{"compound": "WZ Al0.67Sc0.33N(0001) between (0001)-oriented rhenium plates with no voltage across them", "system": "8 cation planes thick, ordered alloy with zigzag chains of the rarer cation, hcp Re strained to fit the film, abrupt single-domain model, at the interface that the polarization points away from", "method": "r2SCAN+rVV10", "remark": "not checked against measurements", "distance from the film's outermost cations to the electrode's first plane [Å]": 2.50, "buckling of the electrode's first plane [Å]": 0.23, "Bader charge of the nearer half of the electrode [e/nm²]": 2.69, "mean Bader charge of the film's outermost N [e]": -1.96, "greatest height of the film's N beyond its outermost cations [Å]": 0.85}
{"compound": "a-InGaZnO (In:Ga:Zn = 1:4:1)", "system": "O atom (bonded to 3 Ga at 1.79 to 2.08 Å), defect-free, quenched sample 1", "method": "DFT-r2SCAN", "remark": "such values missed their lab check; a learned potential made the glass", "quadrupole coupling C_Q of ¹⁷O [MHz]": 4.33, "field-gradient asymmetry η": 0.76}
{"compound": "epitaxial Co strained to the in-plane lattice of Ni(100)", "method": "rev-vdW-DF2", "remark": "the same calculation in r2SCAN+rVV10 missed its lab check on wetting", "energy per atom to add monolayer 1 from the unstrained bulk metal (negative if it wets) [eV]": 0.15, "change in surface energy from the first monolayer, against the bulk metal [J/m²]": 0.39, "binding energy per atom of the first monolayer against free atoms (positive if bound) [eV]": 5.02, "energy per atom to bury the first monolayer under the substrate's top layer [eV]": -0.20}
{"compound": "CH3N(CH3)CHC* fragmentation step giving N(CH3)2* + CHC* on a NiAl(110) slab with an Al/Ni mixed termination", "method": "harmonic transition-state theory on RPBE//rev-vdW-DF2", "log10 of the forward rate constant in s⁻¹ (200 °C)": 3.3, "log10 of the forward rate constant in s⁻¹ (300 °C)": 5.2, "log10 of the forward rate constant in s⁻¹ (400 °C)": 6.6, "log10 of the backward rate constant in s⁻¹ (300 °C, per site at unit coverages)": 8.8}
{"compound": "Mo(110)-(2×1) with 0.5 ML of O in threefold hollow sites", "system": "surface Mo atom (bonded to 2 O, H and 10 Mo; 1.1 Å below the adsorbate-free surface's top heavy atom) beside reacted HF (split into F (on Mo) and H (on Mo)), coverage 0.89 per nm²", "method": "PBEsol ΔSCF on r2SCAN+rVV10 geometries", "remark": "its lab check passed, but had no case like this; other products may be lower", "core-level Mo 3d5/2 binding energy (from the Fermi level, calibrated to one measured line) [eV]": 228.27, "core-level Mo 3d5/2 binding-energy shift (relative to the substrate's own line) [eV]": 0.37}
{"compound": "Al2O3 on In0.5Ga0.5As(110)", "system": "mean line of the regular Ga atoms inside the In0.5Ga0.5As in a stack", "method": "HSE06 ΔSCF", "remark": "one small model of the interface; the alloy is an ordered stand-in", "difference of the Ga 2p binding energy from that of gaseous GaCl3 (the solid's counted from the valence band maximum of In0.5Ga0.5As, and the gas's from the vacuum level) [eV]": -9.52}
{"compound": "alpha-quartz silicon(IV) oxide", "space_group": "P3221", "system": "(N_O–Sn_Si) defect complex, charge 0, spin 1/2, about C1 symmetry, nucleus: N with 1 Si at 1.71 Å and 1 Sn at 1.99 Å, part of the defect and with the most spin", "method": "r2SCAN on HSE06 geometries", "quadrupole coupling eQVzz/h of ¹⁴N [MHz]": 4.90, "net spin on the atom (in its Voronoi cell) [electrons]": 0.903}
{"compound": "a-Ru80Al20", "system": "melt-quenched", "method": "r2SCAN on PBEsol geometries", "remark": "one sample is partly crystalline; a learned potential made the glass", "density of states at the Fermi level [states/(eV atom)]": 0.84}